Calculated properties

HSE06-D3(BJ)//r2SCAN+rVV10 run on F-terminated α-Al2O3(0001) (15.3 F/nm²), reaction AlCl2* + F* + HCl(g) → AlCl3* + HF(g) at a top Al atom (originally bonded to 3 O and 3 F), lateral cell area of 1.37 nm² (remark: not checked against measurements; a state may be metastable) finished: reaction energy of the ligand's uptake = 1.20 eV